Simulation summary

In<sub>3</sub>Ga<sub>4</sub>P<sub>4</sub>As<sub>3</sub> (R3m), Sb substituting for P (Sb<sub>P</sub>) (next to 4 In), 1 in every 12 substituted
functional: hybrid DFT (HSE06)
calculated widest band gap in the vicinity of the Fermi level: 0.767 eV
calculated E<sub>gap</sub> (HOMO-LUMO): 0.767 eV

L21 UNi<sub>2</sub>In, Zr substituting for U (Zr<sub>U</sub>), 1 in every 8 substituted
functional: hybrid DFT (HSE06)
remark: doubtful: the cells may differ in a second way, such as a distortion that only some of them made, so their differences needn't come from the stated change
density of states within about 0.4 eV of the Fermi energy: 0.667 states/eV per atom

TiMnSb (Pnma)
functional: DFT (r2SCAN)
remark: doubtful
net magnetization: 0.68 μB/atom

fcc palladium, substitutional Re atom (Re<sub>Pd</sub>), 6.25% Re-doped
functional: DFT (PBEsol)
density of states within about 0.4 eV of the Fermi energy: 1.267 states/eV per atom

NiAu2In (I4/mmm), (100) surface, 4.0 Å film
functional: DFT (PBEsol)
E<sub>surf</sub>: 1.05 J/m2

CaPd<sub>2</sub>Sn, (001) film, thickness t ≈ 11 Å (ordered-cell indices)
functional: HSE12
WF: 2.94 eV

PdNiZnIn (F-43m), (1 1 0) face, film thickness 8.7 Å
functional: hybrid DFT (HSE06)
remark: doubtful: it includes the strain energy of another functional's geometry
E<sub>surf</sub>: 1.11 J/m2

YZnSbO (P4/nmm), (1 0 0) face, film thickness 8.1 Å
functional: BEEF-vdW
electron affinity χ: 2.93 eV

MgPbSSe (P2/m)
functional: DFT (r2SCAN)
elastic-constant Debye temperature T<sub>D</sub>: 273.2 K

V4W4Sn (Imm2)
functional: DFT (r2SCAN)
average volume per atom: 15.3 Å³ per atom

AlB<sub>3</sub>PAs<sub>3</sub> (Pm)
functional: DFT (r2SCAN)
density of states within about 0.4 eV of the Fermi energy: 0.028 states/eV per atom

Cd<sub>5</sub>InHg<sub>2</sub>Zn<sub>4</sub>S<sub>12</sub> (P3m1), dopant pair: middle
functional: SevenNet-l3i5+D3(BJ) (machine-learned potential)
remark: doubtful: the cells may differ in a second way, such as a distortion that only some of them made, so their differences needn't come from the stated change
pair interaction energy (negative = attractive): 0.341 eV

SnGe<sub>4</sub>Si<sub>7</sub> (P3m1), neutral Sn-on-Si antisite (Sn<sub>Si</sub>) (site 5 of 7), periodic cell with 36 atoms
functional: PBE0
remark: doubtful
calculated widest band gap in the vicinity of the Fermi level: 1.069 eV
calculated E<sub>gap</sub> (HOMO-LUMO): 1.069 eV

GeHfO<sub>3</sub> (R3m)
functional: DFT (r2SCAN)
electron effective mass: 0.65 m₀

IrGa<sub>2</sub> (P-62m)
functional: DFT (LDA)
density of states within about 0.4 eV of the Fermi energy: 0.327 states/eV per atom

ordered Ga<sub>0.4</sub>Al<sub>0.6</sub>As (Cm), neutral As vacancy (V<sub>As</sub>) (site 1 of 5), periodic cell with 30 atoms
functional: TM
remark: doubtful
total spin magnetic moment of the cell: 0.323 Bohr magnetons
maximum spin magnetic moment on a single atom: 0.046 Bohr magnetons

platinum diselenide (R-3m), Rh substituting for Pt (Rh<sub>Pt</sub>), 1 in every 8 substituted
functional: r2SCAN+rVV10
unit-cell edge length a: 3.714 Å
unit-cell parameter c: 32.17 Å
avg. dopant–NN distance (6 neighbors): 2.487 Å
ΔV<sub>atom</sub>/V<sub>atom</sub>: -2.834 %

vanadium (Pm-3n), (0 0 1) face, film thickness 6.5 Å
functional: hybrid DFT (HSE06)
calculated E<sub>g</sub>: 0.00 eV
measured: bulk V (phase not stated): band gap 0 eV (metallic, no gap)

Pb<sub>4</sub>SnS<sub>3</sub>Se<sub>2</sub> (Imm2), (0 1 0) face, film thickness 11.9 Å
functional: hybrid DFT (HSE06)
calculated lowest direct bandgap: 1.587 eV

Fe<sub>2</sub>Al<sub>3</sub>Si (Fd-3m), Ga substituting for Fe (Ga<sub>Fe</sub>), 1 in every 8 substituted
functional: DFT (r2SCAN)
unit-cell edge length a: 10.75 Å
avg. dopant–NN distance (12 neighbors): 2.607 Å
ΔV<sub>atom</sub>/V<sub>atom</sub>: 2.425 %

Mg<sub>3</sub>Rh<sub>2</sub>PdIn<sub>3</sub> (P-62m), neutral In vacancy (V<sub>In</sub>), periodic cell with 27 atoms
functional: DFT (PBEsol)
density of states within about 0.4 eV of the Fermi energy: 0.464 states/eV per atom

AgCuZn<sub>2</sub> (R-3m), (11-20) face, film thickness 5.5 Å
functional: DFT (PBEsol)
average nearest-neighbor distance ⟨d<sub>NN</sub>⟩: 2.499 Å
film thickness measured between the outermost atomic centers: 4.291 Å
minimum nearest-neighbour distance: 2.420 Å

Ti<sub>2</sub>Ta (P6/mmm), (10-11) face, film thickness 4.5 Å
functional: PBEsol+DMFT
maximum short-time (τ = 0) d-shell moment: 1.681 Bohr magnetons
QP mass enhancement: 1.208

In<sub>5</sub>Al<sub>2</sub>As<sub>4</sub>Sb<sub>3</sub> (Cm), Zn substituting for Al (Zn<sub>Al</sub>) (next to 3 As and 1 Sb), 1 in every 6 substituted
functional: DFT (r2SCAN)
calculated E<sub>gap</sub> (HOMO-LUMO): 0.000 eV